First-principles data

Q: What does HSE06 give for free carriers (electrons) in double perovskite Ba2HoSbO6?
A: The peak thermoelectric power factor per relaxation time at 300 K for a thermopower magnitude of 100 μV/K or more is 2.5 ×10¹⁰ W/(m K² s), the peak thermoelectric power factor per relaxation time at 600 K for a thermopower magnitude of 100 μV/K or more is 7.1 ×10¹⁰ W/(m K² s) and the peak thermoelectric power factor per relaxation time at 900 K for a thermopower magnitude of 100 μV/K or more is 35 ×10¹⁰ W/(m K² s).

Q: What does r2SCAN+SOC give for free carriers (electrons) in cadmium beryllium telluride CdBeTe2 (space group Cm)?
A: The peak thermoelectric power factor per relaxation time at 300 K for a thermopower magnitude of 100 μV/K or more is 16 ×10¹⁰ W/(m K² s).

Task: estimate the HSE06+SOC result for holes in Ba2SiSe3S (space group P2_1/m).
Answer: maximum power factor divided by relaxation time at 300 K 16 ×10¹⁰ W/(m K² s), maximum power factor divided by relaxation time at 600 K 31 ×10¹⁰ W/(m K² s) and maximum power factor divided by relaxation time at 900 K 40 ×10¹⁰ W/(m K² s)

Q: What does HSE06+SOC give for electrons in BaAg2GeS4 (space group I-42m)?
A: The peak thermoelectric power factor per relaxation time at 600 K for a thermopower magnitude of 100 μV/K or more is 5.6 ×10¹⁰ W/(m K² s) and the peak thermoelectric power factor per relaxation time at 900 K for a thermopower magnitude of 100 μV/K or more is 11 ×10¹⁰ W/(m K² s).